Calculated properties

Calculations on NbMoRu6 (P-6m2, no. 187) with MACE-MPA-0 (machine-learned potential) yield a bulk elastic modulus of 289 GPa.
Calculations on Hg2STe (P3m1, no. 156) with r2SCAN yield a bulk elastic modulus of 46 GPa.